PBE gives a slab cut parallel to the (100) plane of NaSbZn (about 9 Å thick, with Sn for the outermost Zn) a mean distance to the nearest neighbour of 2.936 Å, a height between the outermost atoms of 8.031 Å and a distance from a replaced site to the nearest atom of the rest of the film of 2.957 Å.